DFT results

compound & functional & remark & result \\
\hline
single Al adatom at a triangular-microfacet step edge (B step) on the (0001) face of Ru & PBEsol & the same calculation in r2SCAN+rVV10 missed its lab check on barriers & diffusion barrier for hops on the terrace above the step 0.200 eV; Ea for hopping along the step foot 0.319 eV; step-descent barrier by hopping, from the upper step edge 0.646 eV; ΔEES for the hopping mechanism, ETS(descent) − ETS(terrace) 0.584 eV; energy barrier for an adatom at the upper step edge to descend by exchange with a step-edge atom 0.718 eV; ΔEES for the exchange mechanism, ETS(descent) − ETS(terrace) 0.656 eV \\
single W adatom at a close-packed step on the Rh(100) surface & PBEsol & the same calculation in r2SCAN+rVV10 missed its lab check on barriers; the adatom is metastable, as it's lower once it enters or rearranges the surface & diffusion barrier for hops on the terrace above the step 1.671 eV; Ea for hopping along the step foot 1.061 eV; step-descent barrier by hopping, from the upper step edge 2.252 eV; ΔEES for the hopping mechanism, ETS(descent) − ETS(terrace) 0.920 eV; energy barrier for an adatom at the upper step edge to descend by exchange with a step-edge atom 0.508 eV; ΔEES for the exchange mechanism, ETS(descent) − ETS(terrace) -0.825 eV \\
single Pd adatom at a B-type step on Pd(111) & PBEsol & the same calculation in r2SCAN+rVV10 missed its lab check on barriers; the program warned about an electronic state & diffusion barrier for hops on the terrace above the step 0.123 eV; Ea for hopping along the step foot 0.509 eV; step-descent barrier by hopping, from the upper step edge 0.696 eV; ΔEES for the hopping mechanism, ETS(descent) − ETS(terrace) 0.586 eV; energy barrier for an adatom at the upper step edge to descend by exchange with a step-edge atom 0.320 eV; ΔEES for the exchange mechanism, ETS(descent) − ETS(terrace) 0.211 eV \\
single Au adatom at a close-packed step on the Ir(100) surface & r2SCAN+rVV10 & this method missed its lab check on barriers & diffusion barrier for hops on the terrace above the step 0.594 eV; Ea for hopping along the step foot 0.416 eV; step-descent barrier by hopping, from the upper step edge 0.725 eV; ΔEES for the hopping mechanism, ETS(descent) − ETS(terrace) 0.089 eV \\